r2SCAN+D4 gives GaIn₇Se₄S₄ (P3m1, No. 156) (+1.5% uniaxial strain along [0001]) a calculated direct gap E_g,dir of 1.138 eV.

HSE06+D3(BJ) predicts that BiSc₂SbTe₆ (Cm, No. 8) has a calculated direct gap E_g,dir of 1.012 eV and a directional harmonic mean hole mass ⟨1/m_h*⟩⁻¹ of 0.449 m0.

HSE06 predicts that MnGeO2 (Cmc21) (-1% biaxial strain in the (010) plane) has a calculated direct gap E_g,dir of 2.984 eV and a highest spin moment of any atom of 4.467 Bohr magnetons.

HSE06 predicts that Ga₆InAs₅Sb₂ (Imm2, No. 44) has a calculated direct gap E_g,dir of 0.483 eV.